First-principles data

* Hf2Se4I3Br (P1): r²SCAN+D3(BJ)-ATM hole conductivity effective mass (directional harmonic mean) 2.062 m₀, energy of mixing ΔE_mix (reference states: HfSe₂I₂ and HfSe₂Br₂, both in space group C2/m) 5.824 meV/atom
* Na2MgH4 (I4/mmm): GGA-PBEsol (remark: doubtful) hole conductivity effective mass (directional harmonic mean) 0.959 m₀
* Rb2AuBr (Cmcm): r²SCAN hole conductivity effective mass (directional harmonic mean) 0.901 m₀
* Ga₂ScAsS₃ (Cm): LDA (remark: doubtful) hole conductivity effective mass (directional harmonic mean) 0.887 m₀
* BaSrY4O8 (F-43m): GGA-PBEsol hole conductivity effective mass (directional harmonic mean) 1.542 m₀, Hill shear modulus 37.21 GPa, modulus of elasticity (Hill average) 100.7 GPa, highest zone-center phonon frequency of the computed cell 560.2 cm-1, energy of mixing ΔE_mix (reference states: BaY₂O₄ and SrY₂O₄, both in space group Fd3̄m) 2.662 meV/atom, Poisson's ratio (Voigt–Reuss–Hill average) 0.353
* Be₂SnSiP₄ (I4̄): GLLB-SC hole conductivity effective mass (directional harmonic mean) 0.290 m₀
* SrCaMo₂O₈ (I4̄): r²SCAN-L hole conductivity effective mass (directional harmonic mean) 2.441 m₀, energy of mixing ΔE_mix (reference states: CaMoO₄ and SrMoO₄, both in space group I41/a) 8.315 meV/atom
* NbIrPb (F4̄3m): AK13 hole conductivity effective mass (directional harmonic mean) 0.373 m₀
* CsRbSr₂Bi₂ (P4mm): GGA-PBEsol hole conductivity effective mass (directional harmonic mean) 0.718 m₀, Hill shear modulus 7.05 GPa, modulus of elasticity (Hill average) 18.27 GPa, elastic stiffness constant C11 28.41 GPa, elastic stiffness constant C12 4.17 GPa
* WMo2SSe5 (Cm): rVV10 hole conductivity effective mass (directional harmonic mean) 0.894 m₀, Hill shear modulus 31.49 GPa, modulus of elasticity (Hill average) 78.35 GPa, Poisson's ratio (Voigt–Reuss–Hill average) 0.244
* Hg3Zn4S7 (I-4m2): LDA hole conductivity effective mass (directional harmonic mean) 0.194 m₀
* RbNa2P (Fm-3m): GGA-PBEsol hole conductivity effective mass (directional harmonic mean) 0.272 m₀, Hill shear modulus 10.81 GPa, modulus of elasticity (Hill average) 28.18 GPa, elastic stiffness constant C11 43.62 GPa, elastic stiffness constant C12 14.11 GPa